DFT results

compound	symmetry	theory	shear modulus of elasticity [GPa]	elastic modulus [GPa]
trigonal Fe2AlGe2	P3m1, no. 156	r²SCAN+rVV10	63	156
orthorhombic SrTaS3	Pnma, no. 62	GGA-PBEsol	40	100
AgAlSe2	P212121	r²SCAN+rVV10	15	39
orthorhombic VO	Cmcm, no. 63	r²SCAN+U	108	272
orthorhombic ScIrTe3	Pca2_1, no. 29	r²SCAN	30	78
orthorhombic Ba2La4CuPtO10	Cmmm, no. 65	r²SCAN+U	53	140
orthorhombic Zr4Nb4Ni	Cmc2_1, no. 36	r²SCAN	25	71
trigonal TlTbF4	P3m1, no. 156	r²SCAN	25	65
half-Heusler ZrCoAs	-	r²SCAN	90	228
BaCu2O4	Cmmm	r²SCAN+rVV10	29	77
monoclinic AgCdInS3	Cm, no. 8	r²SCAN+rVV10	14	38
monoclinic Cu2MgTiO4	P2/m, no. 10	r²SCAN+U	55	146